Calculated properties

formula & symmetry & case & functional & remark & result \\
\hline
SrAuSn & P4/nmm & - & r2SCAN & - & product of resistivity and electron mean free path along the c direction 89.36 10⁻¹⁶ Ω m² \\
Ga2Al2N3P & Cmm2 & - & r2SCAN & without LO-TO splitting & highest Γ-point phonon frequency 609 cm-1 \\
CuPt-ordered InGaP2 & R3m & +3% biaxial strain in the (10-10) plane & r2SCAN & - & volume 23.9 Å^3/atom \\
orthorhombic CdSiPAs & No. 24 & in the MgSiPAs lattice & CAM-B3LYP & - & calculated electronic band gap 4.30 eV \\
tetragonal Pd$_2$AgGa & No. 139 & - & HSE06 & - & calculated electronic band gap 0.00 eV \\
monoclinic ordered Mg$_{0.25}$Cd$_{0.25}$Hg$_{0.25}$Zn$_{0.25}$Se & No. 6 & - & HLE16 & doubtful & hole conductivity effective mass (directional harmonic mean) 0.472 mₑ \\
orthorhombic ordered In$_{0.25}$Ga$_{0.5}$Al$_{0.25}$As & No. 38 & - & r2SCAN & - & calculated electronic band gap 0.83 eV \\
trigonal ScGaAlN$_3$ & No. 156 & -0.75% (0001) biaxial strain & rSCAN & - & calculated electronic band gap 1.71 eV \\
tetragonal In$_2$GaF$_5$ & No. 107 & +2% [110] uniaxial strain & r2SCAN+rVV10 & without LO-TO splitting & highest Γ-point phonon frequency 590 cm-1 \\
triclinic Sn$_3$PtS$_4$Se$_2$Te$_2$ & No. 1 & - & HSE06+D3(BJ) & - & formation energy -0.45 eV/atom \\
orthorhombic Pb$_3$SrO$_4$ & No. 65 & - & optB88-vdW & - & G$_{VRH}$ 47.71 GPa; E$_{VRH}$ 122.8 GPa; highest Gamma-point phonon wavenumber of the calculated cell 397.6 cm-1; Poisson's ratio from the Hill-averaged bulk and shear moduli 0.286; longitudinal wave speed c$_L$ in a polycrystal 4.223 km/s; isotropic aggregate V$_S$ 2.311 km/s \\
rhombohedral Y$_2$OH$_4$ & No. 166 & - & MACE-MPA-0 (machine-learned potential) & - & second-order elastic constant C$_{44}$ 54.15 GPa; Poisson's ratio from the Hill-averaged bulk and shear moduli 0.248; longitudinal wave speed c$_L$ in a polycrystal 6.445 km/s; isotropic aggregate V$_S$ 3.731 km/s; Debye temperature from elastic constants 573.4 K \\